Calculated properties

Q: What does DFT (r2SCAN) give for rhombohedral InScN2 (space group R-3m) ([0001] axis strained by +3%, remaining dimensions unchanged) (remark: without LO-TO splitting)?
A: The highest-frequency Γ mode without LO–TO splitting is 577 cm-1.